Task: estimate the DFT-LDA result for neutral interstitial Ca in CaPdO<sub>3</sub> (P6<sub>3</sub>22, no. 182) (cell size N<sub>atoms</sub> = 30).
Answer: net spin magnetisation per cell 1.996 Bohr magnetons and highest spin moment of any atom 0.337 Bohr magnetons